{"compound": "bare WC(0001), ending in W", "system": "reaction [C6H6N]* + Ru(tmm)(CO)3 → [C6H6N]Ru(tmm)(CO)2* + CO (Ru(tmm)(CO)3 = tricarbonyl(trimethylenemethane)ruthenium) at a full inhibitor layer of aniline (bound by aniline → C6H6N* + ½ H2; 3.4 per nm²), less one molecule per cell,, 0.88 nm² cell, gas at 10 Pa", "method": "transition-state theory on optB88-vdW//r²SCAN+rVV10", "remark": "not checked against measurements; from a constrained structure, not a true saddle; the layer has a lower form; with estimated vibrations", "log10 of the rate constant of the reaction from the adsorbed state in s⁻¹ (250 °C)": -10.6}
{"compound": "a-Al2O3 with an OH site density of 7.2 sites/nm²", "system": "reaction GaCl3 → GaCl2* + Cl* at a full inhibitor layer of aniline (bound by aniline + OH* → C6H6N* + H2O; 4.5 per nm²), less one molecule per cell,, 1.11 nm² surface unit cell", "method": "r²SCAN+rVV10", "remark": "one patch of a glass that a learned potential made; the slab has a lower form", "Bader charge of the reacting O atom at the transition state [e]": -1.50, "Bader charge of the reacting Al atom at the transition state [e]": 2.59, "Bader charge of the reacting Ga atom at the transition state [e]": 1.73, "Bader charge of the reacting Cl atom at the transition state [e]": -0.71}
{"compound": "bare TiN(100)", "system": "reaction InMe3 → InMe2* + Me* (InMe3 = trimethylindium) at a full inhibitor layer of aniline (bound by aniline → C6H6N* + ½ H2; 4.5 per nm²), less one molecule per cell,, 1.78 nm² cell", "method": "rev-vdW-DF2//r²SCAN+rVV10", "remark": "not checked against measurements; its electronic state is in doubt", "transition-state energy (relative to the separated reactants) [eV]": 0.23, "activation barrier (from the adsorbed state) [eV]": 1.04, "shift of the transition-state energy by the inhibitor (inhibited less uninhibited surface, each at its best site) [eV]": 0.72}
{"compound": "bare Ru(0001) surface", "system": "reaction TiBr4 → TiBr4* (between the inhibitors) at a full inhibitor layer of (dimethylamino)trimethylsilane (bound by SiMe3(NMe2) → SiC5H14N* + ½ H2; 1.9 per nm²), supercell area 1.57 nm², p_gas = 10 Pa", "method": "transition-state theory on rev-vdW-DF2//r²SCAN+rVV10", "remark": "not checked against measurements; from a constrained structure, not a true saddle; other bonds change too; the adsorbed precursor is ionized, so this holds only at about one per cell; the inhibitors move aside, over an unknown barrier; the product can fall back, so it assumes a further step that takes 1 s; the top may be a constrained point on the way into the layer; with estimated vibrations", "log10 of the net rate per site in s⁻¹, ignoring competing reactions (250 °C)": 3.8, "log10 of the net rate per site in s⁻¹, ignoring competing reactions (400 °C)": 2.3, "log10 of the net rate per site in s⁻¹, ignoring competing reactions (550 °C)": -0.5}
{"compound": "bare Cu(111) surface", "system": "reaction Ru(dmpd)2 → Ru(dmpd)* + dmpd* (Ru(dmpd)2 = bis(2,4-dimethylpentadienyl)ruthenium) at a full inhibitor layer of butanethiol (bound by BuSH → C4H9S* + ½ H2; 6.1 per nm²), less one molecule per cell,, 1.48 nm² surface unit cell", "method": "optB88-vdW//r²SCAN+rVV10", "remark": "not checked against measurements; a surface atom is drawn up, over an unknown barrier; from a constrained structure, not a true saddle; its electronic state is in doubt", "transition-state energy (relative to the separated reactants) [eV]": 4.06, "activation barrier (from the adsorbed state) [eV]": 4.88, "shift of the transition-state energy by the inhibitor (inhibited less uninhibited surface, each at its best site) [eV]": 3.29}
{"compound": "model SiOCH: methylated a-SiO2, 2.8 Si-CH3 nm⁻², 1.4 OH nm⁻²", "system": "reaction C2H3O2* + HCl → AcOH + Cl* at a full inhibitor layer of acetic acid (bound by AcOH + OH* → C2H3O2* + H2O; 0.7 per nm²), 1.45 nm² surface unit cell", "method": "HSE06-D3(BJ)//r²SCAN+rVV10", "remark": "r2SCAN+rVV10 missed its lab check on layers' densities and losses; a higher saddle may lie on the way; one patch of a glass that a learned potential made; the saddle covers only part of the step; the slab may have a lower form", "activation barrier (from the adsorbed state) [eV]": 0.67, "transition-state energy (relative to the separated reactants) [eV]": 0.29}
{"compound": "a-HfO2 surface covered with fluorine at 6.7 atoms/nm²", "system": "bis(ethylcyclopentadienyl)ruthenium adsorbed, 1.19 nm² surface unit cell", "method": "HSE06-D3(BJ)//r²SCAN+rVV10", "remark": "not checked against measurements; crowded by its periodic images; one patch of a glass that a learned potential made; the slab has a lower form", "molecular adsorption energy (negative if bound) [eV]": -1.61}
{"compound": "bare W(110) surface", "system": "reaction Hf(MeCp)2Me(OMe) → Hf(MeCp)2(OMe)* + Me* (Hf(MeCp)2Me(OMe) = methoxo(methyl)bis(methylcyclopentadienyl)hafnium) at a full inhibitor layer of butanethiol (bound by BuSH → C4H9S* + ½ H2; 6.1 per nm²), less one molecule per cell,, supercell area 1.48 nm², p_gas = 10 Pa", "method": "transition-state theory on rev-vdW-DF2//r²SCAN+rVV10", "remark": "not checked against measurements; from a constrained structure, not a true saddle; the reference layer relaxed to a lower form; with estimated vibrations", "log10 of the rate constant of the reaction from the adsorbed state in s⁻¹ (250 °C)": -46.5}
{"compound": "Ge(100) (2×1) reconstructed surface with every dimer atom capped by one H", "system": "reaction PH2(tBu) → PH2* + tBu* (PH2(tBu) = (tert-butyl)phosphine), supercell area 1.28 nm², p_gas = 10 Pa", "method": "transition-state theory on HSE06-D3(BJ)//r²SCAN+rVV10", "remark": "r2SCAN+rVV10 missed its lab check on sticking probabilities; a higher saddle may lie on the way; a lower path may exist; with estimated vibrations", "log10 of the net rate per site in s⁻¹, ignoring competing reactions (150 °C)": -34.4, "log10 of the net rate per site in s⁻¹, ignoring competing reactions (250 °C)": -27.8, "log10 of the net rate per site in s⁻¹, ignoring competing reactions (350 °C)": -23.4, "log10 of the net rate per site in s⁻¹, ignoring competing reactions (450 °C)": -20.3}
{"compound": "θ-TaN(0001) slab with a complete layer of NH sitting where the next N atoms would be", "system": "reaction N-H* + Hf(NMe2)4 → N-Hf(NMe2)3* + HNMe2 (Hf(NMe2)4 = tetrakis(dimethylamido)hafnium), supercell area 0.89 nm², p_gas = 10 Pa", "method": "transition-state theory on optB88-vdW//r²SCAN+rVV10", "remark": "r2SCAN+rVV10 missed its lab check on sticking probabilities; a structure isn't fully relaxed; crowded by its periodic images; its electronic state is in doubt", "log10 of the net rate per site in s⁻¹, ignoring competing reactions (150 °C)": -5.1, "log10 of the net rate per site in s⁻¹, ignoring competing reactions (250 °C)": -5.5, "log10 of the net rate per site in s⁻¹, ignoring competing reactions (350 °C)": -5.8, "log10 of the net rate per site in s⁻¹, ignoring competing reactions (450 °C)": -6.0}
{"compound": "wurtzite-type CoO(0001) surface with a bridging OH coverage of 5.7 nm⁻² (model of the native oxide of Co)", "system": "tetrakis(dimethylamido)hafnium adsorbed on a full inhibitor layer of bis(dimethylamino)dimethylsilane (bound by SiMe2(NMe2)2 + H* → SiC4H12N* + C2H7N; 2.8 per nm²), 1.40 nm² surface unit cell", "method": "transition-state theory on r²SCAN+rVV10", "remark": "not checked against measurements; with estimated vibrations", "log10 of the rate constant of molecular desorption in s⁻¹ (150 °C)": 12.6}
{"compound": "model native oxide of Mo: a-MoO3, 4.1 OH nm⁻²", "system": "reaction O-H* + Ru(tmm)(CO)3 → O-Ru(CO)3(tmm·H)* (Ru(tmm)(CO)3 = tricarbonyl(trimethylenemethane)ruthenium) at a full inhibitor layer of bis(dimethylamino)dimethylsilane (bound by SiMe2(NMe2)2 + H* → SiC4H12N* + C2H7N; 2.0 per nm²), less one molecule per cell,, supercell area 1.46 nm², p_gas = 10 Pa", "method": "transition-state theory on r²SCAN+rVV10", "remark": "not checked against measurements; an unconfirmed saddle; one patch of a glass that a learned potential made; with estimated vibrations", "log10 of the net rate per site in s⁻¹, ignoring competing reactions (150 °C)": -7.0, "log10 of the net rate per site in s⁻¹, ignoring competing reactions (250 °C)": -5.9, "log10 of the net rate per site in s⁻¹, ignoring competing reactions (350 °C)": -5.2}
{"compound": "clean C54-TiSi2(001)", "system": "MoO2Cl2 adsorbed on a full inhibitor layer of aniline (bound by aniline → C6H6N* + H*; 4.5 per nm²), less one molecule per cell,, 1.57 nm² surface unit cell", "method": "r²SCAN+rVV10", "remark": "a ligand has nearly transferred in the adsorbed state; the slab has a lower form", "shortest distance from the molecule's Mo to the surface's Si [Å]": 2.65, "shortest distance from the molecule's O to the surface's Si [Å]": 1.66, "height of the precursor's Mo above the undisturbed layer's top heavy atom [Å]": -3.4, "net Bader charge of the adsorbed molecule [e]": -1.67}
{"compound": "amorphous Si2N2O with 1.7 NH2, 3.4 OH and 3.4 NH per nm²", "system": "bis(ethylbenzene)molybdenum adsorbed, 1.18 nm² cell", "method": "rev-vdW-DF2//r²SCAN+rVV10", "remark": "not checked against measurements; one patch of a glass that a learned potential made; the slab has a lower form", "molecular adsorption energy (negative if bound) [eV]": -0.80}
{"compound": "Si3N4 (amorphous, 4.3 F and 4.3 NH per nm² of surface)", "system": "reaction Mo(PhEt)2 → Mo(PhEt)* + PhEt (Mo(PhEt)2 = bis(ethylbenzene)molybdenum), supercell area 1.16 nm², p_gas = 10 Pa", "method": "transition-state theory on rev-vdW-DF2//r²SCAN+rVV10", "remark": "this method missed its lab check on sticking probabilities; a lower path may exist; a structure isn't fully relaxed; an upper limit; from a constrained structure, not a true saddle; its edge-sharing tetrahedra may be unusually reactive; one patch of a glass that a learned potential made; the slab has a lower form; with estimated vibrations", "log10 of the reaction probability per collision (250 °C)": -19.1}
{"compound": "hydroxylated wz-ZnO(0001) slab with a bridging OH surface density of 5.6 nm⁻²", "system": "HfCl4 adsorbed on a full inhibitor layer of (dimethylamino)trimethylsilane (bound by SiMe3(NMe2) + H* → SiC3H9* + C2H7N; 2.8 per nm²), supercell area 1.44 nm², p_gas = 10 Pa", "method": "transition-state theory on HSE06-D3(BJ)//r²SCAN+rVV10", "remark": "not checked against measurements; it binds more strongly between the inhibitors; rates may be too high at low temperature; the polar slab has an unscreened field; with estimated vibrations", "log10 of the equilibrium fractional coverage by the intact molecule, ignoring reactions (250 °C)": -9.3}